## amorphous InGaZnO4 of low density (4.75 g/cm³), O atom (bonded to 1 In and 2 Ga; 2.95 Å from the defect) at an O vacancy holding two H (charge 0; as two H on metals; the missing O was bonded to 1 In and 3 Zn; nearest metals Zn at 1.9 Å, In at 2.0 Å, Zn at 2.1 Å, Zn at 2.9 Å and Zn at 3.1 Å)
HSE06 on r²SCAN geometries results
remark: such values missed their lab check; a learned potential made the glass
¹⁷O C_Q: 6.37 MHz